Simulation summary

Calculations on the cesium gold sulfide CsAuS2 in P4/mbm with DFT (PBEsol) yield a heat of formation of -0.62 eV/atom.